Computed values

- Fe₄ZnGa (C2/m, No. 12), (1 1 0) surface, slab thickness = 7.0 Å: HSE06 hybrid DFT average DOS within approximately ±0.2 eV of the Fermi level 0.342 states/eV per atom, degree of spin polarisation around E_F -14.30 %, maximum spin magnetic moment on a single atom 3.059 μ_B
- CrTi2ZrN4 (R3m), (11-20) surface, 4.6 Å film: r2SCAN meta-GGA average DOS within approximately ±0.2 eV of the Fermi level 0.182 states/eV per atom, degree of spin polarisation around E_F -35.01 %, maximum spin magnetic moment on a single atom 3.265 μ_B
- Rh₄Cu₅ (I4/mmm, No. 139), neutral Cu-on-Rh antisite, 27-atom supercell, Rh-rich conditions: MS1 (remark: doubtful: it includes the strain energy of another functional's geometry) formation energy E_f -0.20 eV
- CaSnF₆ (Fm3̄m, No. 225), Ga substituting for Sn, 1 of 4 replaced: DFT (PBEsol) total spin magnetic moment of the cell 1.002 μ_B, maximum spin magnetic moment on a single atom 0.142 μ_B